First-principles data

At the PET-MAD-S 1.6 (machine-learned potential) level, MgCd3Te2S2 (space group Fmm2) shows a K0 of 46 GPa.
According to HSE06, MnNiP4 (space group P2/m) has a K0 of 181 GPa.